Computed values

transition-state theory on r2SCAN+rVV10 run on bare Si(001)-2×1 surface, reaction SiH3CH3(g) → SiH2CH3* + H* (dissociative adsorption) at facing atoms of two dimer rows (bare Si and bare Si), 2.36 nm² slab cell (remark: this method missed its lab check on barriers; a lower path may exist; a state with two lone dangling bonds may have a lower, spin-polarized form) finished: log10 of the number of barrier crossings per second per free site from the gas at 1 Torr, 600 °C = 4.4, log10 of the number of barrier crossings per second per free site from the gas at 1 Torr, 800 °C = 3.9, log10 of the number of barrier crossings per second per free site from the gas at 1 Torr, 1000 °C = 3.7, base-10 logarithm of the rate constant (s⁻¹) at 400 °C, with the adsorbed state as the initial state = 11.8, base-10 logarithm of the rate constant (s⁻¹) at 600 °C, with the adsorbed state as the initial state = 11.8, base-10 logarithm of the rate constant (s⁻¹) at 800 °C, with the adsorbed state as the initial state = 11.9
transition-state theory on HSE06-D3(BJ)//r2SCAN+rVV10 with a ωB97M-V cluster correction run on SiO₂ (amorphous, free surface OH: 1.4 nm⁻²), etch step (*O)3Si(OH) + HF(g) → (*O)2SiF(OH) + *OH (HF breaking the Si-O back bond), at the silicon atom originally bound to oxygen at 1.62, 1.64, 1.64 and 1.66 Å, with the 1.64 Å bond being cleaved, 1.45 nm² slab model (remark: r2SCAN+rVV10 missed its lab check on barriers; one patch of a glass that a learned potential made; one site of one small amorphous model; the surface is metastable, as it has a lower form) finished: decadic logarithm of the barrier-crossing frequency per vacant site in s⁻¹ from the gas at 1 Torr and 25 °C = -8.0, decadic logarithm of the barrier-crossing frequency per vacant site in s⁻¹ from the gas at 1 Torr and 250 °C = -3.8, decadic logarithm of the barrier-crossing frequency per vacant site in s⁻¹ from the gas at 1 Torr and 600 °C = -1.5
transition-state theory on HSE06-D3(BJ)//r2SCAN+rVV10 run on Si₀.₅Ge₀.₅(100)-(2×1) with one H per dimer atom, etch step (*Ge)2(*SiH)GeH + HF(g) → (*Ge)2(*SiH)GeF + H2(g) (HF replacing H), lateral cell area of 1.22 nm² (remark: r2SCAN+rVV10 missed its lab check on barriers; a lower path may exist; one random arrangement of the alloy) finished: common logarithm of the reaction frequency per free site in s⁻¹ at 25 °C, gas supplied at 1 Torr = -19.4, common logarithm of the reaction frequency per free site in s⁻¹ at 250 °C, gas supplied at 1 Torr = -9.5, common logarithm of the reaction frequency per free site in s⁻¹ at 600 °C, gas supplied at 1 Torr = -4.1, base-10 logarithm of the forward rate constant in s⁻¹ at 25 °C, with the adsorbed state as the initial state = -13.2, base-10 logarithm of the forward rate constant in s⁻¹ at 250 °C, with the adsorbed state as the initial state = -2.2
transition-state theory on ωB97M-V//r2SCAN+rVV10 run on dimerized Ge(100)-(2×1), θ(H) = 1 ML, one H on every dimer atom, reaction Ge-H* + HfCl4 → Ge-Cl* + HfHCl3 (ligand's swap with surface hydrogen), 1.28 nm² slab cell (remark: not checked against measurements; the products lie above the transition state) finished: log10 of the number of barrier crossings per second per free site from the gas at 1 Torr, 100 °C = -9.2, log10 of the number of barrier crossings per second per free site from the gas at 1 Torr, 200 °C = -7.1, log10 of the number of barrier crossings per second per free site from the gas at 1 Torr, 300 °C = -5.7, log10 of the number of barrier crossings per second per free site from the gas at 1 Torr, 400 °C = -4.7, base-10 logarithm of the rate constant (s⁻¹) at 100 °C, with the adsorbed state as the initial state = -5.9, base-10 logarithm of the rate constant (s⁻¹) at 200 °C, with the adsorbed state as the initial state = -2.1
transition-state theory on ωB97M-V//r2SCAN+rVV10 run on β-Si₃N₄(0001) bearing 6.0 NH₂ groups and 6.0 NH groups per nm², reaction N-AlMeCl* + NH3 → N-AlCl(NH2)* + CH4 (co-reactant's ligand exchange; following N-H* + AlMe2Cl → N-AlMeCl* + CH4; the grafted Al is bonded to one N and two NH2 of the surface), 1.50 nm² slab cell (remark: r2SCAN+rVV10 missed its lab check on barriers) finished: log10 of the number of barrier crossings per second per free site from the gas at 1 Torr, 100 °C = -12.6, log10 of the number of barrier crossings per second per free site from the gas at 1 Torr, 200 °C = -9.2, log10 of the number of barrier crossings per second per free site from the gas at 1 Torr, 300 °C = -6.9, log10 of the number of barrier crossings per second per free site from the gas at 1 Torr, 400 °C = -5.3, base-10 logarithm of the rate constant (s⁻¹) at 100 °C, with the adsorbed state as the initial state = -7.6, base-10 logarithm of the rate constant (s⁻¹) at 200 °C, with the adsorbed state as the initial state = -3.3